When rhombohedral LaYAl2O6 [R32] (-0.5% uniaxial strain along [0001]) is calculated with DFT (PBE), the theoretical band gap is 4.58 eV.
When hcp aluminum [P6_3/mmc] is calculated with revPBE, the density of states within about 0.2 eV of the Fermi level is 0.426 states/eV per atom and the mean Fermi velocity is 14.67 10⁵ m/s.
When orthorhombic TiW5 [Cmmm] is calculated with DFT (PBE), the density of states within about 0.2 eV of the Fermi level is 0.489 states/eV per atom.
When cubic AgCuPdSn [F-43m] is calculated with DFT (PBEsol), the energy of formation is -0.16 eV/atom.
When FeZnO2 [P4mm] is calculated with r2SCAN+rVV10 (remark: doubtful: it relaxed to a cell whose proportions differ from the given one's by over 8%), the energy of formation is -1.13 eV/atom.
When monoclinic HfNb2N3 [P2/m] is calculated with PET-OMat-S (machine-learned potential), the volume is 11.3 Å³/atom.
When monoclinic TlNiFeF6 [C2/c] is calculated with PBE+U, the largest spin moment on one atom is 4.420 μB.
We ran SevenNet-l3i5 (machine-learned potential) on AlBN2 [R3m] (+2% biaxial strain in the (0001) plane) and found that its lowest optical phonon at the zone centre (negative if imaginary) is 278.7 cm⁻¹.